Simulation summary

OH-covered SiO₂ (101) surface (α-cristobalite model) with 4.9 (Si-O)3Si-OH groups per nm², etch step (*NH)2(*O)SiF + HF(g) + H2O(g) → (*NH)(*O)SiF2···*NH2 + H2O(g) (HF adding across the Si-N back bond, with H2O as the proton's relay; NH in place of two of the site's O neighbours), 1.63 nm² cell | RPBE//r2SCAN+rVV10 (remark: not checked against measurements; a better way to the gas may need less) | desorption energy of the gaseous product 0.22 eV
Cl-saturated Si(001)-(2×1) surface, reaction AsH3(g) + Cl* → AsH2* + HCl(g) (exchange with a surface group; the two bonds swap partners) at a surface Si atom, 2.36 nm² cell | r2SCAN+rVV10 (remark: not checked against measurements; includes a rearrangement after desorption) | desorption energy of the gaseous product -0.17 eV
hydroxylated m-HfO₂(-111), OH_t = 2.3 nm⁻² and OH_br = 2.3 nm⁻² (t = terminal, br = bridging), reaction O-H* + Zr(NMe2)4 → O-Zr(NMe2)3* + HNMe2 (first ligand exchange), 1.31 nm² cell | HSE06-D3(BJ)//r2SCAN+rVV10 (remark: not checked against measurements; includes a rearrangement after desorption) | desorption energy of the gaseous product -0.17 eV